Calculated properties

an extra C atom in amorphous Al60Ti40, in one cell, at the most stable site, with nearby atoms Ti 2.00, Ti 2.03, Al 2.14, Ti 2.15, Ti 2.18, Ti 2.25 Å away by r2SCAN (remark: a learned potential made the glass) -> approximate V̄_C per atom 5.0 Å^3, C-induced change in total cell magnetization -1.79 μB, largest displacement magnitude among host atoms (on Ti) 0.33 Å